Calculated properties

According to r²SCAN, Sn2RuNiNb2 [I-42d] has an E_f of -0.3 eV/atom.
According to r2SCAN+rVV10, NpK2Br6 [P-31m] has an effective mass of conduction electrons within the a–b plane of 21 m_0 and an electron effective mass along the c axis of 20 m_0.
At the r²SCAN level, ZnCoCaP [P4/nmm] shows a MFA critical temperature Tc of 148 K, a Weiss constant θ of 148 K and a bandwidth of spin-wave excitations of 227 meV.
According to r²SCAN, InSc [Cmcm] has a plasma frequency ωp of 3.24 eV, a root mean square (RMS) electron velocity on the Fermi surface of 3.79 ×10⁵ m/s, a resistivity–mean free path product (ρλ) of 20.4 ×10⁻¹⁶ Ω m², a ħω_p,min of 1.73 eV, a maximum Drude plasma frequency of 3.87 eV and a ρ × λ (best axis) of 15.3 ×10⁻¹⁶ Ω m².
According to r2SCAN+rVV10, LaCaSr2S4 [P2/m] has a bulk modulus of 64 GPa.
According to r2SCAN+rVV10, TlNa2CsCl6 [R3] has an energy separation ΔE to the next valence band of 0.00 eV.
According to r2SCAN shifted to the HSE06 gap, SrGeB2O6 [R-3] has an ordinary index no at 589 nm (E ⊥ c) of 1.75 and an index of refraction for c-polarized light (589 nm) of 1.68.
According to r²SCAN, GaMnHf [Amm2] has a largest spin magnetic moment in an atom-centered sphere of 3.33 Bohr magnetons.
At the r²SCAN level, Bi2SnPd7As2 [I4/mmm] shows a bismuth 6s occupation number per atom of 1.8, an occupied Bi 6s band center relative to the Fermi level of -10.93 eV, a bismuth 6p occupation number per atom of 3.0, an occupied Bi 6p band center relative to the Fermi level of -3.06 eV, an arsenic 4s occupation number per atom of 1.7 and an occupied As 4s band center relative to the Fermi level of -11.55 eV.
According to r2SCAN+rVV10, Na3Y2AcTe6 [C2/m] has an average Bader charge of Na of 0.86 e, an average Bader charge of Y of 1.89 e, an average Bader charge of Ac of 1.90 e and an average Bader charge of Te of -1.37 e.
At the r2SCAN+U level, HfMnSb2O8 [Cmmm] shows a minimum Sb–O interatomic distance of 1.95 Å, a minimum Hf–O interatomic distance of 2.05 Å and a minimum Mn–O interatomic distance of 2.15 Å.
At the r2SCAN+U level, CuMgSi4O10 [P4/ncc] shows a Cu local moment of 0.74 Bohr magnetons.
According to r²SCAN, RhYLa2 [Pnma] has a lanthanum 5d occupation number per atom of 2.3, an occupied La 5d band center relative to the Fermi level of -1.51 eV, a lanthanum 4f occupation number per atom of 0.1, an occupied La 4f band center relative to the Fermi level of -1.63 eV, an yttrium 4d occupation number per atom of 1.7 and an occupied Y 4d band center relative to the Fermi level of -1.40 eV.
According to r²SCAN, CdCoY2C [P4/mmm] has an yttrium 4d occupation number per atom of 2.3, an occupied Y 4d band center relative to the Fermi level of -2.24 eV, a cobalt 3d occupation number per atom of 7.6, an occupied Co 3d band center relative to the Fermi level of -2.64 eV, a cadmium 4d occupation number per atom of 9.9 and an occupied Cd 4d band center relative to the Fermi level of -9.26 eV.
At the r²SCAN level, Pd5MgS [P4/mmm] shows an average Bader charge of Mg of 1.62 e, an average Bader charge of Pd of -0.25 e and an average Bader charge of S of -0.38 e.
At the r2SCAN+rVV10 level, Bi2Sr2Ba2O [I4/mmm] shows an oxygen 2p occupation number per atom of 5.4 and a centroid of the occupied O 2p PDOS (E_VBM = 0) of -3.05 eV.